According to PBEsol ΔSCF on r2SCAN+rVV10 geometries, a Hf atom (in Br2Hf; bonded to 2 Br, and to 3 O of the surface) of the adsorbed product of the step O-H* + O-HfBr3* → (O)2HfBr2* + HBr (earlier: HfBr4 binds at O-H and loses Br as HBr) on hydroxylated (-111) surface of monoclinic HfO<sub>2</sub> with 2.3 terminal and 2.3 bridging OH groups per nm² (θ = 0.76 nm⁻²) (remark: not checked against measurements; the product may have lower forms; less sure for a transition metal in a compound) has a hafnium 4f7/2 core-electron binding energy shift (ΔCEBE) from Hf bonded to 4 Br in gaseous HfBr<sub>4</sub> of -2.60 eV.